Simulation summary

compound & system & method & remark & result \\
\hline
O_i near the a-Al2O3/a-InGaZnO4 interface & on the a-InGaZnO4 side, 2.3 Å from interface 1, bonds: 2 O at charge +2, 2 Ga and 1 Zn at charge -2 & DFT-HSE06 & one site in one model; a metastable level; the glass itself may hold the carrier; the defect moves or rebonds away from this site; this method missed its lab check; includes rebonding & vertical level above valence band of amorphous InGaZnO4 (charge +1 to 0) 2.82 eV; relaxation energy after the vertical transition (charge +1 to 0) 2.05 eV; mass-weighted displacement ΔQ between the charge states (+1/0) 17.4 amu^½ Å \\
an O vacancy near the interface of amorphous SiO2 on amorphous InGaZnO4 & 3.0 Å into the amorphous SiO2 from interface 2, at a site bonded to 2 Si & DFT-HSE06 & one site in one model; one charge is only metastable; not converged with the cell's size; this method missed its lab check; includes rebonding & vertical level above valence band of amorphous InGaZnO4 (charge +1 to +2) 0.52 eV; relaxation energy after the vertical transition (charge +1 to +2) 5.31 eV; mass-weighted displacement ΔQ between the charge states (+2/+1) 13.6 amu^½ Å \\